Within rev-vdW-DF2, a sheet of BN (P-6m2) (3 layers) is found to have an ionization energy of 5.95 eV. Within hybrid DFT (HSE06), the (11-20) facet of AlBAs2 (R3m) (film thickness 5.5 Å) is found to have a calculated direct band gap of 1.169 eV. Within DFT (PBE), the (001) facet of PdPtSe4 (P2_1/c) (film thickness 5.9 Å) (remark: doubtful: it includes the strain energy of another functional's geometry) is found to have a surface energy σ of 0.30 J m-2. Within DFT-LDA, B20 RuGe is found to have a unit-cell parameter a of 4.795 angstrom. Experimentally, it has a = 4.846 Å (FeSi type, x-ray diffraction). Within DFT (r2SCAN), neutral interstitial B (B_i) in bismuth arsenide (BiAs) (R3m) (32-atom simulation cell) is found to have a maximum atomic displacement in the host lattice of 1.042 angstrom. A neutral As self-interstitial (As_i) in ordered Ga0.75Al0.25As (P1) (32-atom simulation cell) was studied in DFT (PBE), where its maximum atomic displacement in the host lattice equals 1.254 angstrom. The (001) surface of WMo2Ge4Si2 (C2/m) (12.5 Å film) was studied in DFT (PBEsol), where its surface energy σ equals 1.67 J m-2. Within DFT (PBE), the (11-20) facet of AlIn2P2As (P3m1) (film thickness 8.3 Å) is found to have an ionization energy of 5.30 eV. A freestanding sheet of Pt2SnS2Se4 (C2) (layer count 2) was studied in rev-vdW-DF2 (remark: doubtful), where its orientationally averaged effective hole mass (harmonic average) equals 1.149 m_0. Within DFT (r2SCAN), the (001) facet of orthorhombic perovskite barium cerate (Pnma) (film thickness 6.2 Å) is found to have an ionization energy of 5.03 eV. A sheet of Bi2Sb2S3Te3 was studied in DFT-LDA, where its electron affinity χ equals 4.92 eV. Within vdW-DF-C09, a neutral missing Zr atom (v_Zr) (site 3 of 3) in ordered Hf0.25Zr0.75O2 (P1) (36-atom simulation cell) is found to have a net magnetic moment of the simulation cell (spin only) of 4 μ_B and a highest spin magnetic moment among all atomic sites of 0.698 μ_B.